Calculated properties

With HSE12s, we obtain for VWSiC3 in P3m1 a theoretical energy gap of 0.00 eV.
With MACE-MPA-0 (machine-learned potential), we obtain for CoPdPt6Ni6 in Cm a Voigt–Reuss–Hill shear modulus of 80.61 GPa, a VRH-averaged elastic modulus E of 215.6 GPa, a Hill-averaged Poisson ratio of 0.337, a vL (polycrystal) of 4.727 km s⁻¹, a polycrystalline transverse sound velocity of 2.341 km s⁻¹ and a Debye temperature (elastic) of 327.6 K.
Calculations on Ca2MgAuN (calcium magnesium gold nitride) in P4/mmm with DFT (LDA) yield a formation energy of -0.96 eV atom⁻¹.
Calculations on NbHf2Si2Ge in Cmmm (fixed Hf2VSi2Ge cell) with DFT-PBEsol (remark: doubtful) yield a DOS within ~0.2 eV of EF of 0.466 states/eV per atom.
With DFT-r2SCAN, we obtain for stannite Cu2ZnGeS4 in I-42m (+1% uniaxial strain along [001]) a median of the optical transition energies of 5.103 eV, an elastic strain energy of 0.227 meV atom⁻¹ and a stress along the uniaxial loading direction (positive for tension) of 0.637 GPa.
Calculations on Nb3Al2Mo4 in P-3m1 (-1.5% uniaxial strain along [1-100]) with DFT-PBEsol yield a theoretical energy gap of 0.00 eV.
Calculations on CdO in Fm-3m (+1% biaxial strain in the (110) plane) with DFT-r2SCAN yield an elastic strain energy of 1.740 meV atom⁻¹, a mean in-plane stress (negative in compression) of 2.128 GPa and a DOS within ~0.2 eV of EF of 0.047 states/eV per atom.
Calculations on CuHfGeSi in P4/nmm with OFR2 yield a DOS within ~0.2 eV of EF of 0.394 states/eV per atom.